DFT results

HSE06 on r2SCAN geometries gives a Ga atom (bonded to 4 O; 3.81 Å from the defect) at interstitial H (charge -1; as a hydroxyl; nearest metals Ga at 2.4 Å, In at 2.7 Å, In at 2.7 Å, In at 2.8 Å and In at 2.8 Å) in amorphous oxide with a metal composition of In:Ga:Zn = 2:1:1 (remark: such values missed their lab check; a learned potential made the glass; metals trap two of the electrons, and in HSE06 such forms are almost never as stable as charge +1) a gallium-71 quadrupolar coupling C_Q of -21.7 MHz.
PBEsol ΔSCF on r2SCAN+rVV10 geometries predicts that an N atom (in C11H25HfN3; bonded to H, 2 C and Hf; donating an H bond to O; N-C 1.47 to 1.48 Å, N-Hf 2.31 Å) of reacted HfCp(NMe2)3 (turned into C11H25HfN3 (with H2 from the slab, on O)) on α-SiO<sub>2</sub>(0001) (quartz) with 9.7 geminal Si–OH groups per nm² (surface coverage 0.70 nm⁻²) (remark: not checked against measurements; other products may be lower) has a N 1s binding energy shift vs. N bound to 2 C and Hf in HfCp(NMe2)3 vapor of 2.49 eV.
transition-state theory on r2SCAN+rVV10 gives (cyclopentadienyl)tris(dimethylamido)hafnium adsorbed on a full inhibitor layer of butanal (bound by butanal → C4H7O* + ½ H2; 4.0 per nm²), less one molecule per cell, on W (110), bare (1.48 nm² supercell, gas pressure 10 Pa) (remark: not checked against measurements; with estimated vibrations) a log10 θ<sub>eq</sub> of the intact molecule at 250 °C, neglecting reactions of -6.0.
r2SCAN+rVV10 gives the band of the Si-H stretch of SiH bonded to three Si (5 modes per cell) at the reacting site before the step Si-H* + MoO2Cl2 → Si-MoO2Cl* + HCl on Si(110):H with one H on every atop site (simulation cell of 1.3 nm²) an intensity-weighted centroid of the harmonic frequencies of 2142 cm-1, an anharmonic frequency (Morse estimate) of 2062 cm-1 and a ν̃_harm with H replaced by ²H of 1540 cm-1.
HSE06 on r2SCAN geometries gives a Zn atom (neighbours O at 1.96, 1.98 and 2.03 Å; nearest metal Ga at 2.77 Å; 1.81 Å from the defect) at an O vacancy (charge +1; the missing O was bonded to 1 Ga and 2 Zn; nearest metals Ga at 1.5 Å, Zn at 1.8 Å, Zn at 2.1 Å, Zn at 3.4 Å and Ga at 3.6 Å) in low-density a-InGaZnO<sub>4</sub> (ρ = 5.24 g/cm³) (remark: a learned potential made the glass; this form is never the stable one in HSE06) a s contribution to the local spin moment in the PAW sphere of 0.076 electrons, a l = 1 projected spin population in the atom's PAW augmentation sphere of 0.056 electrons and a d-orbital spin population in the atom's PAW sphere of 0.003 electrons.
ωB97M-V//r2SCAN+rVV10 predicts that InMe3 adsorbed on fluorinated monoclinic ZrO2(-111), with 18.0 F per nm² (coverage 0.75 per nm², reacted: split into InC2H6 (on F) and CH3 (on Zr), 1 In-C bond opened) (remark: not checked against measurements; the surface is metastable, as it has a lower form; other products may be lower) has an E<sub>ads</sub> for reactive adsorption from the gas phase (negative if exothermic) of -1.47 eV.
r2SCAN+rVV10 predicts that HfCl4 adsorbed on a full inhibitor layer of (dimethylamino)trimethylsilane (bound by SiMe3(NMe2) → SiC5H14N* + ½ H2; 2.0 per nm²), less one molecule per cell, on Mo (110), bare (supercell area of 1.54 nm²) (remark: not checked against measurements) has a molecular E<sub>ads</sub>, negative for exothermic adsorption of -3.43 eV.
r2SCAN+rVV10//rev-vdW-DF2 gives the reaction Me-amd* + HI* → HMe-amd* + I* on Rh(111) (HMe-amd: N,N'-dimethylacetamidine, Me-amd: N,N'-dimethylacetamidinate) (remark: not checked against measurements; the slab's lower magnetic state isn't used) a reaction energy relative to isolated adsorbed species, without coadsorbate interactions of -2.19 eV.
transition-state theory on r2SCAN+rVV10 predicts that the reaction HfCp(NMe2)3 → C11H22HfN3* + H* (by C-H scission; HfCp(NMe2)3 = (cyclopentadienyl)tris(dimethylamido)hafnium) at a full inhibitor layer of methanethiol (bound by MeSH → CH3S* + ½ H2; 6.3 per nm²), less one molecule per cell, on Ru (0001), bare (1.57 nm² supercell, gas pressure 10 Pa) (remark: not checked against measurements; the inhibitors move aside, over an unknown barrier; with estimated vibrations) has an Arrhenius activation energy E<sub>a</sub> with the adsorbed state as initial state, T = 250 °C of 0.54 eV, a log₁₀ of the Arrhenius prefactor for the surface reaction starting from the adsorbed state, in s⁻¹, at 250 °C of 8.4, a log10(k/s⁻¹) from the adsorbed state at 250 °C of 3.2, a log10 of the reverse rate constant in s⁻¹ at 250 °C of 7.8 and a log10 of the reaction probability per impingement at T = 250 °C of -9.5.
r2SCAN+rVV10//rev-vdW-DF2 predicts that the dissociation of Al(N(CH<sub>3</sub>)<sub>2</sub>)(CH<sub>3</sub>O)* into Al(CH<sub>3</sub>O)* and N(CH<sub>3</sub>)<sub>2</sub>* on Al-terminated Al<sub>3</sub>Ta(110) (remark: this method puts whole depositions too far uphill) has a reaction energy relative to isolated adsorbed species, without coadsorbate interactions of 0.57 eV.
RPBE-D3//r2SCAN+rVV10 predicts that atomic N adsorbed on hydroxylated wurtzite ZnO(10-10), with 3.0 terminal OH, 3.0 bridging OH and 3.0 H2O per nm² (coverage of 0.75 nm⁻²) (remark: not checked against measurements; at best metastable, as a reacted form is lower in r2SCAN+rVV10; a bond of the surface opens) has a binding energy to the surface (negative if bound) of -1.08 eV and an adsorption energy relative to ½ N<sub>2</sub> of 3.97 eV.
r2SCAN meta-GGA predicts that charge-compensated Mn-doped tetragonal Hf<sub>0.5</sub>Zr<sub>0.5</sub>O<sub>2</sub> (P42/nmc) with Mn on 6.25% of cation sites and vacancies on 3.12% of O sites (stress-free, Hf<sub>15</sub>Zr<sub>15</sub>Mn<sub>2</sub>O<sub>62</sub> SQS supercell, one configuration) (remark: not checked against measurements) has a min(a<sub>pc</sub>, b<sub>pc</sub>, c<sub>pc</sub>) of 5.083 Å, a pseudocubic lattice parameter b<sub>pc</sub>, with a<sub>pc</sub> ≤ b<sub>pc</sub> ≤ c<sub>pc</sub> of 5.085 Å and a long-axis lattice parameter of the pseudocubic cell of 5.178 Å.
RPBE//rev-vdW-DF2 gives SiCl<sub>2</sub>OH* → SiClOH* + Cl* on the Mo/Si-terminated (110) surface of tetragonal MoSi<sub>2</sub> (remark: not checked against measurements) a reaction energy relative to isolated adsorbed species, without coadsorbate interactions of -0.34 eV.
r2SCAN+rVV10 gives tetrahydrofuran adsorbed on hydroxylated α-Al2O3(0001), with 15.3 bridging OH per nm² (coverage 0.73 per nm², intact) a net Bader charge of the adsorbate of 0.01 e and an adsorption-induced vacuum level shift of -0.28 eV.
r2SCAN with HSE06 band edges + a polaron self-interaction correction gives a Na-on-Sn substitution in cassiterite (O<sub>2</sub>Sn) (remark: an unsure finite-size correction; the host's gap may be too narrow; the carriers probably lie mostly on the host's atoms) a (3-/2-) CTL above the VBM of 2.10 eV and a (3-/2-) CTL below the CBM of 0.75 eV.
r2SCAN + T-matrix and Boltzmann transport predicts that an As-on-P substitution in zinc-blende AlP in F-43m, #216 (1e20 neutral defects per cm³ at 300 K, in the relaxation time approximation) (remark: this method missed its lab check) has a 50% accumulation frequency of the lattice thermal conductivity of 2.7 THz and a phonon mean free path Λ corresponding to a normalized cumulative thermal conductivity of 50% of 120 nm.
r2SCAN meta-GGA predicts that D022 Al3V(112) with a flat, clean surface (p(1×1) cell) has a percentage change in the first interlayer spacing on relaxation of 1.2 %.
ωB97X-D3(BJ) gives the reactant complex of the gas-phase oxidative addition CuCp + NH3 → CuH(NH2)Cp (singlet) a N–H distance (bond broken in the reaction) of 1.02 Å, a Mayer bond order for the nitrogen–hydrogen bond that undergoes cleavage in the reaction of 0.97, a Cu-N internuclear distance for the bond formed in going from reactants to products of 1.98 Å, a Mayer bond order for the copper–nitrogen bond established in the course of the reaction of 0.49, a Cu-H internuclear distance for the bond formed in going from reactants to products of 2.53 Å and a Mayer bond order for the copper–hydrogen bond established in the course of the reaction of 0.00.
r2SCAN molecular dynamics predicts that the recoil ejection of SiH2 from the surface of Si0.5Ge0.5(100)-(2×1), with one H on each dimer atom, then modified (added HCl: 0.8 per nm²) (kick along the outward normal to the group SiH2 as a whole, which has 2 Si-Si bonds to the surface and whose Si lies 1.84 Å below the highest atom, 1.22 nm² cell at 0 K, one trajectory after a recoil of 6.202 eV) has a potential energy change at 8.61 fs of 0.88 eV, a potential energy change at 18.56 fs of 2.51 eV, a potential energy change at 29.89 fs of 3.87 eV, a potential energy change at 48.21 fs of 5.05 eV, a potential energy change at 79.01 fs of 5.36 eV and a potential energy change at 114.21 fs of 5.44 eV.
ωB97M-V//ωB97X-D3(BJ) predicts that OsOCl<sub>2</sub>⁻(g) → OsOCl(g) + Cl⁻(g) (remark: not checked against measurements; includes a large, rough spin-orbit shift) has an E<sub>diss</sub> at 0 K of 2.55 eV.
transition-state theory on r2SCAN on r2SCAN+rVV10 geometries gives one HCl molecule in Si<sub>22</sub>C<sub>22</sub>O<sub>33</sub>H<sub>66</sub> supercell representing low-k OSG (SiCOH) with one terminal methyl per Si (remark: not checked against measurements; the glass is a bond-switching model; uncertain by an order of magnitude or more; a real film may be far more permeable; in some cells a lower path may be missing, or the top is approximate, as no saddle converged, or one of the path's saddles is unconfirmed, so the barrier may be too low) a base-10 logarithm of the dilute-gas permeability P in mol/(m s Pa) at 200 °C, median across 5 cells of -18.2 and a base-10 logarithm of the dilute-gas permeability P in mol/(m s Pa) at 400 °C, median across 5 cells of -17.2.
r2SCAN+rVV10 predicts that pristine rutile TiO<sub>2</sub>(110) after adsorption of 3.5 HF/nm² (cell area 1.15 nm²) (remark: a rebuilt layer, which a real surface needn't reach; sensitive to the slab's thickness) has a Bader charge state (average net charge) of newly added F attached to 2 Ti of -0.72 e and a d_F-Ti (avg.), added F bound to 2 Ti of 1.989 Å.
HSE06-D3(BJ)//r2SCAN+rVV10 gives the reaction O-H* + MoO2Cl2 → O-MoO2Cl* + HCl (first ligand exchange) on hydroxylated bixbyite In2O3(111), with 3.4 bridging OH per nm² (1.78 nm² cell) (remark: r2SCAN+rVV10 missed its lab check on barriers) an E<sub>TS</sub> − E(separated reactants) of -1.43 eV and a reverse reaction barrier relative to the adsorbed product state of 0.21 eV.
r2SCAN meta-GGA gives a Te-on-O substitution in monoclinic HfO<sub>2</sub> (O site, CN = 3 (Hf), d<sub>avg</sub> = 2.08 Å, M = 0 μB (q = +2), 1 μB (q = +1)) (remark: it has rearranged away from the named sites; one charge is never the lowest (negative U); from an extrapolated curve; such barriers missed their lab check, and real ones can be far lower) a classical barrier for electron capture at charge state +2 (configuration-coordinate diagram) of 0.09 eV.
PBEsol ΔSCF on HSE06 geometries predicts that a Si atom (bonded to 3 O at 1.62 to 1.63 Å and 1 Si at 2.55 Å; 1.3 Å from the defect's centre; 5.3 Å into the amorphous SiO2 from the interface) at an O vacancy (charge 0; 5.5 Å into the amorphous SiO2 from the interface) in a stack of SiO<sub>2</sub>/Si<sub>0.75</sub>Ge<sub>0.25</sub>(110) system with the in-plane lattice parameter fixed to that of Si (remark: atoms' shifts narrowly missed their lab check; one small model of the interface; a final state kept from drawing electrons into an empty level; the frozen core made Si's shifts 12% too large in test molecules) has a Si 2p core-level shift (CLS) referenced to the same atom in the defect-free cell of -0.52 eV, an initial-state Si 2p binding energy shift relative to the same atom in the defect-free structure of 0.04 eV and a final-state component of the Si 2p CLS vs. the same atom in the defect-free cell of -0.56 eV.
ωB97M-V with measured sublimation enthalpies and rev-vdW-DF2's formation energy of the solid predicts that the reaction [NiCl2]2(g) + 4 SiH2Cl2(g) → Ni2Si(s) + 3 SiCl4(g) + 4 H2(g) (remark: this method missed its lab check) has a Δ<sub>r</sub>H(298 K) of -6.15 eV.
transition-state theory on PBE0-D3(BJ) predicts that the gas-phase reaction Si5H12 + H2O → Si(SiH3)3(OH) + SiH4 (remark: not checked against measurements; the barrier from the reactants' complex may be much higher) has a lg(k′/s⁻¹) at 200 °C and 100 Pa coreactant partial pressure, pseudo-first-order of -15.5, a lg(k′/s⁻¹) at 300 °C and 100 Pa coreactant partial pressure, pseudo-first-order of -12.1 and a lg(k′/s⁻¹) at 400 °C and 100 Pa coreactant partial pressure, pseudo-first-order of -9.6.
transition-state theory on r2SCAN+rVV10 (no better than guessing on published processes) predicts that the initial uptake of bis(ethylcyclopentadienyl)ruthenium after the inhibitor thiophene (100 Pa; a layer with a one-molecule gap in each cell wherever it stays) on bare Ru(0001) versus amorphous Si<sub>3</sub>N<sub>4</sub> with 4.3 NH<sub>2</sub> and 4.3 NH per nm² (precursor gas at 10 Pa) (remark: this method missed its lab check on sticking probabilities; first steps on ideal surfaces, not a film's selectivity; one patch of a glass that a learned potential made; the slab has a lower form; this approach missed its lab check on selectivity; uptake on Ru(0001) may be too high; uptake on Si3N4 is rough) has a log10 of the Ru(0001)/Si<sub>3</sub>N<sub>4</sub> uptake rate ratio at 150 °C of 24.2, a log10 of the Ru(0001)/Si<sub>3</sub>N<sub>4</sub> uptake rate ratio at 250 °C of 20.5 and a log10 of the Ru(0001)/Si<sub>3</sub>N<sub>4</sub> uptake rate ratio at 350 °C of 17.8.
scalar-relativistic r2SCAN gives an isolated system of one neutral rubidium atom and one neutral platinum atom (lowest-lying state found, unrestricted orbitals) a number of spin-up minus spin-down electrons with the atoms 1.4 Å apart of 1, a number of spin-up minus spin-down electrons with the atoms 1.5 Å apart of 1, a number of spin-up minus spin-down electrons with the atoms 1.6 Å apart of 1, a number of spin-up minus spin-down electrons with the atoms 1.8 Å apart of 1, a number of spin-up minus spin-down electrons with the atoms 2 Å apart of 1 and a number of spin-up minus spin-down electrons with the atoms 2.2 Å apart of 1.
harmonic transition-state theory on rev-vdW-DF2 gives the reaction Mo(Cp)* → Mo* + (Cp)* on Mo/N-terminated β-Mo2N(001) (remark: this method missed its lab check on barriers; no saddle, and the path may rise further) a log10 of the forward rate constant in s⁻¹ at 200 °C of 2.5, a log10 of the forward rate constant in s⁻¹ at 300 °C of 4.3, a log10 of the forward rate constant in s⁻¹ at 400 °C of 5.6 and a log10 of the reverse rate coefficient in s⁻¹ per surface site at 300 °C, for unit coverages of the reacting species of 10.5.
LDA on r2SCAN+rVV10 geometries gives a zero-bias MIM junction of FE Hf<sub>0.5</sub>Zr<sub>0.5</sub>O<sub>2</sub>(111) (Pca2_1) with Ru(0001) on both sides (6 cation planes thick, ordered alloy, hcp Ru strained to fit the film, abrupt single-domain model, polarization counted from cubic fluorite, with Y in place of all the outermost cations and 1/2 O removed for each outermost cation at its top interface, polarized away from the top interface) (remark: not checked against measurements) a ΔΦ<sub>Bn</sub> (top interface, vs. stoichiometric interface) of 0.66 eV.
DFT-LDA predicts that Ni-doped monoclinic HfO<sub>2</sub> (P21/c) with Ni on 6.25% of cation sites and charge-compensating vacancies on 3.12% of O sites (stress-free, Hf<sub>30</sub>Ni<sub>2</sub>O<sub>62</sub> SQS supercell, one configuration) (remark: not checked against measurements) has a calculated bandgap energy (counting any defect levels) of 0.35 eV.